Task: estimate the r²SCAN+U+rVV10 result for Fe2NBr3 (space group C2/m).
Answer: magnetization M 0.00 μB/atom

Q: What does r2SCAN give for CaEu2UN4 (space group I4/mmm)?
A: The magnetization M is 1.75 μB/atom.

Q: What does rev-vdW-DF2 give for Cs2AgBiBr6 (space group Fm-3m)?
A: The magnetization M is 0.00 μB/atom.

Task: estimate the r2SCAN result for Be6B2Se9 (space group P31m).
Answer: magnetization M 0.00 μB/atom

Q: What does r2SCAN give for Co3Pt (space group I4/mmm)?
A: The magnetization M is 1.56 μB/atom.

Q: What does r²SCAN+U give for Pb2MnTeO6 (space group R3)?
A: The magnetization M is 0.00 μB/atom.

Q: What does r²SCAN+rVV10 give for LiOH (space group Imm2)?
A: The magnetization M is 0.00 μB/atom.

Task: estimate the r2SCAN result for LuBC (space group Cmcm).
Answer: magnetization M 0.00 μB/atom

Q: What does HSEsol give for demicheleite-(Cl) (BiSCl) (space group Pnma)?
A: The magnetization M is 0.00 μB/atom.

Task: estimate the HSE06 result for Al(CO3)F (space group P-62c).
Answer: magnetization M 0.00 μB/atom

Q: What does r2SCAN give for MoGaGe (space group P3_212)?
A: The magnetization M is 0.00 μB/atom.

Task: estimate the r2SCAN result for Sr2GeS4 (space group P2_1/m).
Answer: magnetization M 0.00 μB/atom

Q: What does r²SCAN+rVV10 give for Pb2WO5 (space group P4mm)?
A: The magnetization M is 0.00 μB/atom.

Q: What does r2SCAN give for LiLuO2 (space group Fd-3m)?
A: The magnetization M is 0.00 μB/atom.

Q: What does r2SCAN give for YbNi2H7 (space group P6/mmm)?
A: The magnetization M is 0.00 μB/atom.

Q: What does r²SCAN+rVV10 give for Si16Sb6As32Te9 (space group P-3)?
A: The magnetization M is 0.00 μB/atom.

Task: estimate the PBE result for LuNi4Sn (space group F-43m).
Answer: magnetization M 0.00 μB/atom

Q: What does r²SCAN+rVV10 give for Si2CNF (space group P3m1)?
A: The magnetization M is 0.00 μB/atom.

Task: estimate the r²SCAN+U+rVV10 result for CaFe2O4 (space group P2_1/m).
Answer: magnetization M 0.00 μB/atom

Task: estimate the r²SCAN+rVV10 result for La6MgInC2 (space group P4/mmm).
Answer: magnetization M 0.08 μB/atom

Q: What does r2SCAN give for KTcCuH9 (space group P-6m2)?
A: The magnetization M is 0.00 μB/atom.

Task: estimate the r2SCAN result for Sr2LuBiO6 (space group P2_1/c).
Answer: magnetization M 0.00 μB/atom

Q: What does r2SCAN give for PbMo6Se6S2 (space group R-3)?
A: The magnetization M is 0.00 μB/atom.

Task: estimate the PBE0 result for RbTl4F5 (space group R3).
Answer: magnetization M 0.00 μB/atom

Q: What does r2SCAN give for CaNbVO6 (space group Cm)?
A: The magnetization M is 0.00 μB/atom.

Q: What does r²SCAN+rVV10 give for ordered LiLaSb1.5As0.5 (space group P4mm)?
A: The magnetization M is 0.00 μB/atom.

Task: estimate the r2SCAN result for Tc2CoBe3 (space group P6_3/mmc).
Answer: magnetization M 0.00 μB/atom

Q: What does PBE give for Mg3N2 (space group R-3c)?
A: The magnetization M is 0.00 μB/atom.

Q: What does r²SCAN+U give for Mg2Ni3F12 (space group R-3) (remark: the magnetic order is undecided)?
A: The magnetization M is 0.24 μB/atom.

Task: estimate the r2SCAN result for ordered Rb0.5K0.5PdF3 (space group Fm-3m).
Answer: magnetization M 0.00 μB/atom

Task: estimate the r²SCAN+rVV10 result for CuGaO3 (space group C2/m).
Answer: magnetization M 0.00 μB/atom

Q: What does r²SCAN+U give for Fr3NiCl5 (space group P2_1/m)?
A: The magnetization M is 0.00 μB/atom.